crystal, symmetry, system, theory, result
Ga2Ag3Ca, P6/mmm, -, DFT-r2SCAN, DOS within ~0.2 eV of E_F 0.393 states/eV per atom; direction-averaged Drude plasma frequency 5.617 eV; Drude plasma frequency for light polarized in the basal plane 4.720 eV; intraband plasma frequency ω_p (E ∥ c) 7.079 eV; direction-averaged resistivity scaling figure of merit (ρ_0λ) 13.47 10⁻¹⁶ Ω m²; resistivity–mean free path product in the basal plane 16.05 10⁻¹⁶ Ω m²
ordered Al0.5In0.5Pt, Cmcm, same cell size and shape as MgPt2In, DFT-r2SCAN, DOS within ~0.2 eV of E_F 0.355 states/eV per atom
MoNi2, P6/mmm, -, DFT-r2SCAN, DOS within ~0.2 eV of E_F 0.805 states/eV per atom; ⟨v_F⟩ 4.334 10⁵ m/s
Nb4CN3, Amm2, -, vdW-DF3-opt1, DOS within ~0.2 eV of E_F 0.396 states/eV per atom
Co3V2, I4/mmm, -, DFT-r2SCAN, DOS within ~0.2 eV of E_F 0.832 states/eV per atom; spin polarization near the Fermi level -6.37 %; maximum local spin moment 1.630 Bohr magnetons
C49 hafnium disilicide, -, biaxially strained by +0.5% in the (010) plane, r2SCAN+rVV10+SOC, DOS within ~0.2 eV of E_F 0.227 states/eV per atom; E_strain 0.760 meV/atom; mean in-plane stress σ_∥ (positive = tensile) 1.572 GPa
AuNb3, Pm-3n, biaxially strained by -1.5% in the (111) plane, DFT-r2SCAN, DOS within ~0.2 eV of E_F 1.348 states/eV per atom; E_strain 4.528 meV/atom; mean in-plane stress σ_∥ (positive = tensile) -3.111 GPa
In3CuSr, I4mm, -, DFT-PBEsol, DOS within ~0.2 eV of E_F 0.374 states/eV per atom; shear modulus (VRH average) 26.30 GPa; Young's modulus E in the Hill approximation 67.92 GPa; elastic stiffness c11 89.34 GPa; elastic stiffness c12 24.66 GPa; elastic stiffness c13 44.98 GPa
SnYZn2N, P4/mmm, -, optB88-vdW, DOS within ~0.2 eV of E_F 0.153 states/eV per atom
AgNiTe, P4/nmm, -, DFT-r2SCAN, DOS within ~0.2 eV of E_F 0.540 states/eV per atom; direction-averaged Drude plasma frequency 4.159 eV; Drude plasma frequency for light polarized in the basal plane 4.395 eV; intraband plasma frequency ω_p (E ∥ c) 3.643 eV; direction-averaged resistivity scaling figure of merit (ρ_0λ) 14.20 10⁻¹⁶ Ω m²; resistivity–mean free path product in the basal plane 12.84 10⁻¹⁶ Ω m²
ordered Ir3Si0.5Ge0.5, I-42m, -, r2SCAN+SOC, DOS within ~0.2 eV of E_F 0.552 states/eV per atom
NbRuFe4, F-43m, -, TPSS, DOS within ~0.2 eV of E_F 1.206 states/eV per atom; spin polarization near the Fermi level -18.51 %; maximum local spin moment 1.992 Bohr magnetons